Computed values

Al₂₀Cr₂Ca (Fd-3m, No. 227), (1 1 0) face, terminated by 5 Al, with 2 Al beneath by r2SCAN meta-GGA -> work function 4.24 eV
Hf₅Ga₂N₃ (R-3m, No. 166), (0001) face, Hf-terminated, with N beneath by r2SCAN meta-GGA -> work function 4.53 eV
D019 Co3Pt (P63/mmc), (10-10) surface, ending in Pt over Co by r2SCAN meta-GGA -> work function 4.96 eV
SnPtSm (Pnma, No. 62), (1 0 1) face, Sm₂Pt-terminated, with Sn beneath by r2SCAN meta-GGA -> work function 3.21 eV
Cr₄La₃SrO₁₂ (Cm, No. 8), (1 1 -1) face, terminated by 1.5 O (out of 2 O), with 2 Cr, 2 O and La₂O₄ beneath by r2SCAN meta-GGA -> work function 4.94 eV
A15 chromium metal, (1 0 0) face, terminated by a half layer of Cr, with 3 Cr beneath by r2SCAN meta-GGA -> work function 4.58 eV; vs measured: Cr (Im-3m): work function 4.46 eV (single crystal, (100) face)
anti-Th3P4-type Bi₃La₄, (1 0 0) face, terminated by a half layer of La, with Bi beneath by r2SCAN+rVV10 -> work function 2.87 eV
Cu₄Y₃Si₄ (Immm, No. 71), (0 0 1) face, Y-terminated, with 2 Cu beneath by r2SCAN meta-GGA -> work function 2.62 eV
SnHgSe (P3m1, No. 156), (01-12) face, Hg-terminated, with Se beneath by r2SCAN+rVV10 -> work function 4.42 eV
InCo₂Sm (Pmma, No. 51), (1 0 1) face, Sm-terminated, with Co beneath by r2SCAN meta-GGA -> work function 2.94 eV
AgMgSn2Te4 (P2/m), (001) surface, ending in half a plane of AgSn over Te by r2SCAN+rVV10 -> work function 4.50 eV
Hg₂Sr₃ (P4/mbm, No. 127), (1 1 0) face, Sr-terminated, with Sr₂Hg₂ beneath by r2SCAN meta-GGA -> work function 2.59 eV